Q: What does r2SCAN with HSE06 band edges give for Sr on Ga's site in zinc-blende GaP in F-43m (remark: this method missed its lab check)?
A: The (0/-1) CTL above the VBM is 0.81 eV and the (0/-1) CTL below the CBM is 1.45 eV.

Task: estimate the ωB97M-V/SMD//B3LYP-D4 result for aqueous HF etching of the Si–O bond of Si(OH)₃-OC₂H₅ (cluster model of deposited SiO₂) (microsolvated by 3 extra waters, 1 mol/L etchant, associative route) (remark: this method missed its lab check; in ωB97M-V/SMD it lies below a neighboring minimum, so is no barrier from that side).
Answer: free energy of the second transition state (2 hydrogen transfers) with respect to the isolated reactants at 25 °C 47.6 kJ mol⁻¹

Task: estimate the r2SCAN ΔSCF on r2SCAN+rVV10 geometries result for an N atom (in C6H18N3Zr; bonded to 2 C and Zr, and to Ga of the surface) of the adsorbed product of the step O-H* + Zr(NMe2)4 → O-Zr(NMe2)3* + HNMe2 on OH-terminated β-Ga₂O₃(010) with 5.8 terminal and 5.8 bridging hydroxyls per nm² (at a coverage of 0.73/nm²) (remark: its lab check passed, but had no case like this; the product may have lower forms).
Answer: EB(N 1s) (adsorbate-free surface E_vac = 0, calibrated to one experimental line) 402.65 eV

Task: estimate the RPBE result for Ru (ruthenium) in No. 194 (shear plane (101̄1), shear direction [1̄21̄0], remaining stresses zero).
Answer: true shear stress at a shear strain of 1.4% 2.54 GPa, true shear stress at a shear strain of 3.5% 6.32 GPa, true shear stress at a shear strain of 7% 12.2 GPa and true shear stress at a shear strain of 10.5% 17.1 GPa

Q: What does r²SCAN give for an O atom (bonded to 1 In, 1 Ga and 1 Zn; to 2 Ga and 1 Zn without the defect; 2.79 Å from the defect) at interstitial H (charge +1; as a hydroxyl; nearest metals Ga at 2.3 Å, In at 2.5 Å, Zn at 2.5 Å, In at 2.8 Å and In at 3.4 Å) in amorphous InGaZnO₄ (remark: not checked against measurements; a learned potential made the glass; includes a lasting rearrangement of the glass; without the cell's charged background, about 0.2 eV higher per unit of positive charge; with the core hole its sign may differ)?
A: The initial-state chemical shift of the O 1s binding energy from its mean in the defect-free film is -0.54 eV and the initial-state ΔBE(O 1s) vs. the same atom without the defect is -0.39 eV.

Task: estimate the ωB97X-D3(BJ) result for gaseous Si(OMe)3(acac)⁻ (doublet, anion of: (acetylacetonato)trimethoxysilane).
Answer: Si Hirshfeld charge 0.53 e, min. Hirshfeld charge, single OCH3 ligand -0.32 e, highest charge on one methoxido ligand from Hirshfeld population analysis -0.26 e, Hirshfeld charge on the acac ligand -0.68 e, net Hirshfeld spin population at the Si site 0.02 and lowest net spin population on one methoxy moiety from Hirshfeld partitioning 0.00

Q: What does r2SCAN-D4/SMD//B3LYP-D4 give for aqueous NH₂O⁻ cleavage of the Si-As bond of the SiH₂(OH)-AsH₂ cluster, a model of arsenic-doped silicon (microsolvated by 3 extra waters, 1 mol/L etchant, associative route) (remark: this method missed its lab check)?
A: The ΔGRC relative to isolated reactants (T = 25 °C) is -22.0 kJ mol⁻¹, the Gibbs free energy of the first transition state (Si-O bond formation) relative to the separated reactants at 25 °C is 12.2 kJ mol⁻¹, the free energy of intermediate 1 (adduct) at 25 °C with respect to the separated reactants is -7.9 kJ mol⁻¹, the ΔG(IM2) relative to isolated reactants (bond cleaved, new group on central atom, T = 25 °C) is -28.5 kJ mol⁻¹, the TS3 free energy referenced to the free reactants (H transfer, 25 °C) is -26.2 kJ mol⁻¹ and the ΔG of the product complex vs. separated reactants (25 °C) is -69.8 kJ mol⁻¹.

Task: estimate the r2SCAN on HSE06 geometries result for the Fe_Ga–Li_Ga complex in GaN (gallium nitride) (charge +1, spin 3, about Cs symmetry, nucleus: N with 3 Ga at 1.95 to 1.96 Å and 1 Li at 2.20 Å, 3.85 Å from the atom with the most spin, mean of 2 alike) (remark: may be spin-contaminated; in a test radical the isotropic part was over 25% off the all-electron value).
Answer: isotropic part of the nitrogen-14 hyperfine tensor 7.15 MHz and axial part b of the ¹⁴N hyperfine interaction (A∥ = a_iso + 2b) 5.14 MHz

Q: What does LAK ΔSCF on r2SCAN geometries give for an O atom (neighbours Ga at 1.90 Å (which has 4 O), Ga at 1.90 Å (4 O), Ga at 2.04 Å (4 O); 2.67 Å from the defect) at an O vacancy with one H 3.1 Å away (charge -1; as H on metal; the missing O was bonded to 2 Ga and 1 Zn; the metals nearest to the vacant site are In at 1.8 Å, Zn at 2.1 Å, Ga at 2.7 Å, In at 3.0 Å and Ga at 3.1 Å) in amorphous multicomponent oxide with In, Ga and Zn cations in a mole ratio of 1:1:2 (remark: not checked against measurements; a learned potential made the glass; it may ionize in a larger cell; metals trap two of the electrons, and in HSE06 such forms are almost never as stable as charge +1; without the cell's charged background, about 0.2 eV higher per unit of positive charge)?
A: The XPS chemical shift ΔEb of the O 1s level relative to its mean in the defect-free film is 0.45 eV.

Q: What does HSE06 on r2SCAN geometries give for an H atom (of a hydroxyl; nearest O at 0.970 and 2.23 Å; its O has Zn at 1.95 Å (which has 4 O), Zn at 2.03 Å (5 O), In at 2.40 Å (5 O)) at interstitial H (charge -1; as a hydroxyl; nearest metals Zn at 2.5 Å, Zn at 2.5 Å, In at 2.7 Å, Ga at 2.7 Å and Zn at 3.2 Å) in amorphous In-Ga-Zn oxide (In:Ga:Zn = 2:1:3) (remark: such values missed their lab check, which had only other elements; a learned potential made the glass; it may ionize in a larger cell; metals trap two of the electrons, and in HSE06 such forms are almost never as stable as charge +1)?
A: The NQCC C_Q for ²H is 0.288 MHz and the EFG tensor asymmetry is 0.05.

Q: What does transition-state theory on RPBE with r2SCAN+rVV10's prefactor give for a single W adatom on Ta(110) with Ru in a quarter of its top layer (remark: not checked against measurements; the added element's arrangement is assumed)?
A: The single-path hopping rate in the most favourable direction at 25 °C is 1.6e-14 s⁻¹, the single-path hopping rate in the most favourable direction at 100 °C is 3.1e-09 s⁻¹, the single-path hopping rate in the most favourable direction at 250 °C is 0.0034 s⁻¹ and the single-path hopping rate in the most favourable direction at 400 °C is 7.7 s⁻¹.

Q: What does ωB97M-V/SMD//B3LYP-D4 give for the aqueous Si(OSiH₃)F₂-OSiH₃ + F⁻ reaction (Si–O cleavage, SiO₂ cluster model) (1 extra explicit H2O, 1 M etchant, associative mechanism) (remark: this method missed its lab check; with so few waters the separated reactants lie too high, so the etchant seems too reactive)?
A: The relative electronic energy of the product complex (separated reactants set to zero) is -103.6 kJ mol⁻¹.